Calculations on NaMnO2 (P-1) (-3.6% biaxial strain in the (001) plane) with PBEsol yield a maximum first-shell bond length around sodium of 2.365 Å and an out-of-plane strain ε$_⊥$ for the (001) orientation of 2.064 %.
Calculations on α-sodium metavanadate (+1% biaxial strain in the (001) plane) with PBE yield a maximum first-shell bond length around sodium of 2.712 Å and an out-of-plane strain ε$_⊥$ for the (001) orientation of -0.458 %.
Calculations on NaGaSi$_2$O$_6$ (No. 15) (+2.25% uniaxial strain along [100]) with PBE yield a maximum first-shell bond length around sodium of 2.440 Å and an average transverse strain of -0.433 %.
With PBEsol, we obtain for monoclinic sodium hydroxide (+3% uniaxial strain along [010]) a maximum first-shell bond length around sodium of 2.796 Å and an average transverse strain of -0.617 %.